Calculated properties

When ordered In1.5Al0.5O3 (R-3) is calculated with r2SCAN, the hole Fröhlich coupling constant is 4.7 and the Fröhlich α for electrons is 1.1.

We ran r2SCAN on γ-MnP4 and found that its hole Fröhlich coupling constant is 0.28 and its Fröhlich α for electrons is 0.35.

We ran r2SCAN on ordered Ga0.25Al0.75P (P-43m) and found that its hole Fröhlich coupling constant is 0.35 and its Fröhlich α for electrons is 0.34.

We ran r2SCAN on spinel MgSc2Te4 and found that its hole Fröhlich coupling constant is 0.81 and its Fröhlich α for electrons is 0.72.

We ran r2SCAN on NaSmTe2 (R-3m) and found that its hole Fröhlich coupling constant is 1.4 and its Fröhlich α for electrons is 1.4.

We ran r2SCAN on Cu2MgSiS4 (Pmn21) and found that its hole Fröhlich coupling constant is 0.81 and its Fröhlich α for electrons is 0.38.

When chalcopyrite CuGaS2 is calculated with r2SCAN, the hole Fröhlich coupling constant is 0.49 and the Fröhlich α for electrons is 0.25.

We ran r2SCAN on ordered Sc0.125Al0.875N (Cm) and found that its hole Fröhlich coupling constant is 2.2 and its Fröhlich α for electrons is 0.69.